Computed values

RPBE + defect scattering theory gives Al₃Ni in Pnma (remark: not checked against measurements) a residual resistivity per at.% of excess Al (dilute limit, with Ni vacancy as the compensating defect) of 16.7 μΩ cm and a residual resistivity per at.% of excess Ni (dilute limit, with Ni on Al's site as the compensating defect, at the 8d Al site) of 20.5 μΩ cm.
r2SCAN + defect scattering theory predicts that niobium trialuminide (Al₃Nb) in I4/mmm (D022 structure) (remark: not checked against measurements; only the initial slope, as a whole at.% may add far less) has a residual resistivity per at.% of excess Al (dilute limit, with Nb vacancy as the compensating defect) of 135 μΩ cm.
r2SCAN + defect scattering theory predicts that Al5W in P6322 (remark: not checked against measurements; only the initial slope, as a whole at.% may add far less) has a residual resistivity per at.% of excess Al (dilute limit, with Al on W's site as the compensating defect) of 111 μΩ cm.
PBEsol + defect scattering theory gives Al3Zr in I4/mmm (D023 structure) (remark: not checked against measurements; this defect holds the excess only above a site fraction of about 2e-05 at 400 °C) a residual resistivity per at.% of excess Al (dilute limit, with Al on Zr's site as the compensating defect) of 36.4 μΩ cm.
RPBE + defect scattering theory gives Al₂Lu in Fd-3m (remark: not checked against measurements) a residual resistivity per at.% of excess Al (dilute limit, with Al on Lu's site as the compensating defect) of 20.1 μΩ cm.
PBEsol + defect scattering theory gives Al₆Re in Cmcm (remark: not checked against measurements; this defect holds the excess only below a site fraction of about 6e-08 at 400 °C; only the initial slope, as a whole at.% may add far less) a residual resistivity per at.% of excess Al (dilute limit, with Re vacancy as the compensating defect) of 104 μΩ cm.
RPBE + defect scattering theory gives Al₈Mo₃ in C2/m (cell with β = 101°) (remark: not checked against measurements; this defect holds the excess only above a site fraction of about 1e-08 at 400 °C; only the initial slope, as a whole at.% may add far less; may not be converged with the cell's size) a residual resistivity per at.% of excess Al (dilute limit, with Al on Mo's site as the compensating defect, at the 4i Mo site) of 4230 μΩ cm.
r2SCAN + defect scattering theory predicts that Al3Hf in I4/mmm (D022 structure) (remark: not checked against measurements; this defect holds the excess only below a site fraction of about 9e-05 at 400 °C; a host atom left its site as it relaxed; another form has nearly the same energy) has a residual resistivity per at.% of excess Al (dilute limit, with interstitial Al as the compensating defect) of 22.6 μΩ cm.